First-principles data

Task: estimate the r2SCAN meta-GGA result for Ca1 Hf1 N2 (space group P63/mmc).
Answer: shear modulus 127 GPa and Young's modulus 308 GPa

Q: What does r2SCAN+rVV10 give for a (133) slab of As1 Cd1 Se1 Y1 (space group C2/m)?
A: The surface energy is 0.69 J/m².

Q: What does r2SCAN meta-GGA give for Cu3 Nb3 O11 Ti1 (space group R-3c)?
A: The formation energy is -2.33 eV per atom.

Q: What does r2SCAN meta-GGA give for H1 Rh2 Ru12 Si16 Tc2 (space group I4mm) (non-spin-polarized)?
A: The formation energy is -0.56 eV per atom.

Task: estimate the r2SCAN meta-GGA result for the point defect Va_Cu^{0} in Cu3 K1 S4 W1 (space group P2) (Cu-rich).
Answer: formation energy -0.99 eV

Task: estimate the DFT (PBEsol) result for Al1 Ir2 O1 Ti3 (space group Fd-3m).
Answer: density 10.22 g/cm³, energy above competing phases -28 meV/atom and states at Fermi level 0.41 per eV per atom

Task: estimate the r2SCAN meta-GGA result for SrZr2Ga2O (space group Pmmn).
Answer: volume 18.8 Å³ per atom

Task: estimate the HSE06+D3 result for Cd1 In4 P4 S1 (space group R3m).
Answer: volume 24.7 Å³ per atom

Q: What does the study of doping limits (r2SCAN, against HSE06's band edges) give for chalcopyrite CdSiSb2?
A: The p-type doping limit above the valence-band top is -0.04 eV and the n-type doping limit below the conduction-band bottom is 0.19 eV.

Q: What does r2SCAN+rVV10 give for Sb2 Sr1 Th3 (space group P4/nmm)?
A: The mean surface energy of the equilibrium shape is 0.83 J/m², the share of the equilibrium shape on its main form of face is 46 %, the flatness of the equilibrium shape is 1.93, the elongation of the equilibrium shape is 1, the sphericity of the equilibrium shape is 0.85 and the formation energy of a 5 nm particle is -0.585 eV per atom.

Task: estimate the r2SCAN meta-GGA result for Ag14 Ca2 Pd3 (space group R-3m).
Answer: shear modulus 30 GPa and Young's modulus 80 GPa

Task: estimate the r2SCAN+rVV10 result for Al2 S4 Ti1 (space group P-3m1).
Answer: density 2.71 g/cm³, energy above competing phases 79 meV/atom, cohesive energy 4.84 eV/atom and states at Fermi level 0.06 per eV per atom

Task: estimate the r2SCAN meta-GGA result for Al1 Ca4 Ga7 O16 (space group Pm).
Answer: shear modulus 106 GPa and Young's modulus 269 GPa

Task: estimate the r2SCAN meta-GGA result for a (100) slab of ordered AlAs0.2P0.8 (space group Cmc21).
Answer: surface energy 0.88 J/m²

Task: estimate the r2SCAN meta-GGA result for Cu1 Ni3 Si8 (space group Pm-3m).
Answer: density 4.79 g/cm³, energy above competing phases 88 meV/atom, cohesive energy 4.78 eV/atom and states at Fermi level 0.30 per eV per atom

Task: estimate the r2SCAN meta-GGA result for Li5TlO4 (space group P42/nmc).
Answer: magnetic moment 0.00 μB per atom